Simulation summary

At the AM05 level, tin triphosphide (SnP₃) (#166) (pressurized to 2 GPa) shows a DOS near E_F (about ±0.2 eV) of 0.226 states/eV per atom. According to r2SCAN, CdCu2 (I4/mmm) has a DOS near E_F (about ±0.2 eV) of 0.288 states/eV per atom and an average v_F of 11.63 10⁵ m/s. According to r2SCAN, GeSc₂S₂Te₂ (#160) (cell parameters taken from GeAs₂S₂Te₂) has a DOS near E_F (about ±0.2 eV) of 0.582 states/eV per atom. According to r2SCAN, IrPtNi2Si4 (Pm) (+1% uniaxial strain along [001]) has a DOS near E_F (about ±0.2 eV) of 0.261 states/eV per atom, an E_strain of 0.900 meV per atom and a longitudinal stress in uniaxial tension (+) or compression (−) of 2.059 GPa.